Computed values

MgZn2In2O6 [R3m, rhombohedral], -2% isotropic strain within the (11-20) plane by r²SCAN => lattice parameter c 40.71 Å, mass density 5.811 g/cm³, mean NN distance 1.982 Å, shortest O nearest-neighbour distance 1.905 Å, largest O–ligand distance in the first coordination shell 2.218 Å, ε_zz (z normal to the (11-20) plane) 2.222 %
Cs2SbOF5 [I4mm, tetragonal] by r²SCAN (remark: doubtful: two programs disagree under PBEsol) => lattice parameter c 9.799 Å
CaPdGa2Si [Imm2, orthorhombic] by r²SCAN (remark: doubtful: two programs disagree under PBEsol) => lattice parameter c 10.66 Å
H2SeCl [P1] by rVV10 => lattice parameter c 7.146 Å, mass density 2.527 g/cm³, mean NN distance 1.412 Å, shortest Cl nearest-neighbour distance 1.329 Å, largest Cl–ligand distance in the first coordination shell 1.329 Å